DFT-PBEsol gives KHBr2 (I4/mcm) a hole mass (harmonic mean over directions) of 0.972 m_e, a shear modulus (Hill average) of 7.15 GPa, a Young's modulus (Hill average) of 18.13 GPa, an elastic constant C11 of 26.16 GPa and an elastic constant C12 of 13.62 GPa. DFT-HSE06 gives tetragonal rutile tin dioxide a hole mass (harmonic mean over directions) of 1.396 m_e. DFT-PBEsol gives strontium nickelate (SrNiO3) (P6_3mc) a hole mass (harmonic mean over directions) of 3.719 m_e, a shear modulus (Hill average) of 25.48 GPa, a Young's modulus (Hill average) of 69.39 GPa, an elastic constant C11 of 165.8 GPa and an elastic constant C12 of 51.87 GPa. mBJ gives In2TeS5 (P1) (remark: doubtful) a hole mass (harmonic mean over directions) of 3.602 m_e. DFT (LDA) gives Cs2Mg2Zn6AsP5 (Fmm2) a hole mass (harmonic mean over directions) of 0.357 m_e. DFT-PBEsol gives MgZnIn4Si2N8 (Amm2) a hole mass (harmonic mean over directions) of 1.033 m_e and an energy of mixing from MgIn2SiN4 and ZnIn2SiN4 in the I-42m structure of 0.750 meV/atom. DFT (LDA) gives an atomically thin sheet of ZrTeS4 (C2/m) (thickness of 5 layers) a hole mass (harmonic mean over directions) of 0.187 m_e. rSCAN gives Ba2YInAg2S2Se4 (C2/m) a hole mass (harmonic mean over directions) of 0.528 m_e. HISS+SOC gives In4Ga2SbP5 (C2) a hole mass (harmonic mean over directions) of 0.190 m_e. rVV10 gives a sheet of HfSeH2 (R-3m) (1 layer) a hole mass (harmonic mean over directions) of 0.417 m_e. WC gives AlGaS2Se (Cc) (remark: doubtful) a hole mass (harmonic mean over directions) of 1.933 m_e. DFT (LDA) predicts that an atomically thin sheet of germanium monoxide (GeO) (Imm2) (thickness of 4 layers) has a hole mass (harmonic mean over directions) of 2.407 m_e. DFT (LDA) predicts that Hf2ZrS4Se2 (Cm) has a hole mass (harmonic mean over directions) of 0.276 m_e. DFT-r2SCAN predicts that Ag2Al2SSe3 (C2) (remark: doubtful) has a hole mass (harmonic mean over directions) of 0.589 m_e. mTASK gives Al5P3AsSb (R3m) a hole mass (harmonic mean over directions) of 0.300 m_e. r²SCAN+rVV10 predicts that an atomically thin sheet of CoTeMoO6 (P2_12_12) (thickness 1 layer) (remark: not the ground state) has a hole mass (harmonic mean over directions) of 5.857 m_e and a largest spin moment on one atom of 2.644 μB. PBEsol+D3 predicts that an atomically thin sheet of In2AlGaS3Se (remark: doubtful) has a hole mass (harmonic mean over directions) of 3.556 m_e. PBEsol+D3(BJ) gives Ca4PbGeO8 (Cmmm) (remark: doubtful) a hole mass (harmonic mean over directions) of 1.411 m_e. rVV10 gives an atomically thin sheet of tin sesquioxide (Sn2O3) (C2/m) (thickness 1 layer) a hole mass (harmonic mean over directions) of 1.127 m_e. DFT-r2SCAN gives BaSrBiCl (Cm) a hole mass (harmonic mean over directions) of 0.507 m_e, a shear modulus (Hill average) of 8.59 GPa, a Young's modulus (Hill average) of 22.75 GPa, a Poisson's ratio (Hill average) of 0.324, a longitudinal speed of sound in a polycrystal of 2.552 km/s and a transverse speed of sound in a polycrystal of 1.302 km/s. rVV10 predicts that an atomically thin sheet of WSSe (Pmma) (thickness of 2 layers) has a hole mass (harmonic mean over directions) of 1.092 m_e. DFT-PBEsol gives LaCuO3 (Ama2) (remark: doubtful: two programs disagree under PBEsol) a hole mass (harmonic mean over directions) of 2.816 m_e. DFT-HSE06 gives an atomically thin sheet of InSiTe3 a hole mass (harmonic mean over directions) of 0.333 m_e. DFT-PBEsol predicts that SrLaBiZrO6 (R3) (remark: doubtful: two programs disagree under PBEsol) has a hole mass (harmonic mean over directions) of 2.142 m_e, a shear modulus (Hill average) of 38.64 GPa, a Young's modulus (Hill average) of 101.6 GPa, a Poisson's ratio (Hill average) of 0.315, a longitudinal speed of sound in a polycrystal of 4.658 km/s and a transverse speed of sound in a polycrystal of 2.419 km/s. DFT-r2SCAN predicts that BaAlGa3O7 (P63) (remark: doubtful) has a hole mass (harmonic mean over directions) of 2.158 m_e. DFT-r2SCAN predicts that Al5As2Sb3 (Cm) (remark: doubtful) has a hole mass (harmonic mean over directions) of 0.233 m_e. DFT-r2SCAN predicts that Al2GeS (I-42d) has a hole mass (harmonic mean over directions) of 0.553 m_e. rev-vdW-DF2 predicts that BaSbSe2F (P2_1/c) (remark: doubtful: differences from other cells or methods may come from unequal k-meshes, smearings or other settings) has a hole mass (harmonic mean over directions) of 2.653 m_e. DFT-r2SCAN gives an atomically thin sheet of Al2Se5 (C2/m) (thickness of 2 layers) a hole mass (harmonic mean over directions) of 0.833 m_e. TASK gives TlAsP2Se6 (P21) a hole mass (harmonic mean over directions) of 1.756 m_e. r²SCAN+D3(BJ) gives HgB2C8N8 (P-3m1) (remark: doubtful) a hole mass (harmonic mean over directions) of 3.550 m_e. DFT-PBEsol gives Ga2BP2As (I-4m2) a hole mass (harmonic mean over directions) of 0.204 m_e.